Computed values

Formula & Case & Theory & Remark & Result \\
\hline
Cu substituting for Si at the Σ5 (310)[001] symmetric tilt grain boundary in fluorite CoSi$_{2}$ & one solute atom per 0.89 nm² & r²SCAN & not checked against measurements & segregation energy from a substitutional site in bulk CoSi2 (negative if bound) (most stable site) -1.27 eV \\
substitutional Sb on the Si site at the Si-terminated CoSi$_{2}$(111)/β-Si$_{3}$N$_{4}$(0001) coincidence interface & substituting on the most compressed Si site, one solute atom per 0.49 nm², matched at 4:1 surface cells, rotated by 0°, Si3N4 strained by -1.2% and -1.2% & r²SCAN & not checked against measurements; an idealized interface, with no sites tried inside the Si3N4 & segregation energy from a substitutional site in bulk CoSi2 (negative if bound) 1.62 eV \\
Si substituting for Co at the coincidence interface of Si-terminated CoSi2(111) with Ru(0001) & one antisite atom per 0.86 nm², matched at 7:13 surface cells, rotated by 5.2°, Ru strained by 2% and 2% & RPBE & not checked against measurements; an idealized interface, with no sites tried inside the Ru & segregation energy from a substitutional site in bulk CoSi2 (negative if bound) (most stable site) -0.98 eV \\
S substituting for Co at the coincidence interface of Si-terminated CoSi2(111) with Si-terminated 3C-SiC(111) & substituting for Co 1.9 Å from the interface plane, one solute atom per 1.10 nm², matched at 9:13 surface cells, rotated by 13.9°, SiC strained by 1.5% and 1.5% & r²SCAN & not checked against measurements; an idealized interface, with no sites tried inside the SiC & segregation energy from a substitutional site in bulk CoSi2 (negative if bound) -0.52 eV \\